First-principles data

According to r2SCAN+rVV10, a-InGeAsSe (atomic ratio In:Ge:As:Se = 9:44:16:31) (remark: a learned potential made the glass) has a Young's modulus of 42.3 GPa, a mean coordination of 3.35 and a formation energy of -0.0945 eV/atom.